{"compound": "tungsten at a Σ5 (001) twist boundary in body-centered cubic molybdenum", "system": "Mo-site substitution, solute areal density 2.01 nm⁻²", "method": "LAK + Landauer transport", "remark": "the same calculation in r2SCAN missed its lab check on pure metals' clean boundaries; the solute hardly binds there; the solute's site lies off the boundary plane; may not be converged", "change in specific resistance relative to the clean grain boundary [fΩ m²]": 0.020, "area-specific resistance [fΩ m²]": 1.21, "average reflection probability R [%]": 59.2, "area-normalised Landauer conductance, G/A [×10¹⁵ S/m²]": 0.4884}
{"compound": "F interstitial at the asymmetric Σ75 (3 -4 0)/(2 -11 10) grain boundary in fcc Cu (misorientation 52.2°)", "system": "site at rank 3 of 62 in descending stability according to a machine-learned interatomic potential, solute atoms per area 1.04 nm⁻²", "method": "LAK + Landauer transport", "remark": "the same calculation in r2SCAN missed its lab check on pure metals' clean boundaries; may depend on the cell's size", "change in specific resistance relative to the clean grain boundary [fΩ m²]": 0.078, "area-specific resistance [fΩ m²]": 0.280, "average reflection probability R [%]": 24.6, "area-normalised Landauer conductance, G/A [×10¹⁵ S/m²]": 0.8795}